Calculated properties

* hexagonal Ca6NiAs2 (10-10) surface in No. 189, 6.8 Å thick layer: GGA-PBEsol density of states N(E) averaged over approximately EF ± 0.2 eV 0.657 states/eV per atom
* monoclinic V9W (010) surface in No. 11, 4.2 Å thick layer: HSE06 density of states N(E) averaged over approximately EF ± 0.2 eV 1.074 states/eV per atom
* trigonal CaZn2Bi2 in No. 164: r2SCAN+SOC density of states N(E) averaged over approximately EF ± 0.2 eV 0.080 states/eV per atom
* cubic Rb2OsF6 (111) surface in No. 225, 14.9 Å thick layer: GGA-PBEsol density of states N(E) averaged over approximately EF ± 0.2 eV 0.886 states/eV per atom, spin polarization ratio near the Fermi energy -100 %, largest single-site spin moment (m_max) 1.144 Bohr magnetons